Formula	System	Method	Remark	Result
an O vacancy near the interface of SiO2 on Si(110)	2.6 Å into the amorphous SiO2 from interface 1, total charge 0, reaction: Si-Si + a free H atom → Si• + H-Si, or a bridge of H	r2SCAN+rVV10	one path at one site in one model; not checked against measurements	initial-state energy relative to the neutral site and a free H atom -0.02 eV; relative energy of the final state, neutral site plus free H atom as reference -1.15 eV
oxygen vacancy close to the interface between SiO2 and the polar faces of 4H-SiC (model 4)	3.3 Å into the amorphous SiO2 from interface 1, the Si face, (0001), of 4H-SiC against SiO2, total charge 0, reaction: Si-Si + a free H atom → Si• + H-Si, or a bridge of H	DFT-HSE06	one path at one site in one model; may include a change elsewhere in the stack; the start is hardly a minimum; not checked against measurements	initial-state energy relative to the neutral site and a free H atom 0.04 eV